compound & case & method & remark & result \\
\hline
gaseous Ge(NMe2)3 & name: tris(dimethylamido)germanium & r2SCAN-D4//ωB97X-D3(BJ) & not checked against measurements & vertical ionization energy 6.12 eV; adiabatic IP 5.77 eV; vertical first electron affinity 0.69 eV; adiabatic electron affinity (AEA) 1.67 eV; vertical electron detachment energy of the anion 2.16 eV \\
gaseous Sn(SMe)4 & name: tetrakis(methanethiolato)tin & PBE0-D3(BJ)//ωB97X-D3(BJ) & not checked against measurements & vertical ionization energy 8.42 eV; adiabatic IP 7.95 eV; adiabatic electron affinity (AEA) 1.18 eV; vertical electron detachment energy of the anion 2.26 eV \\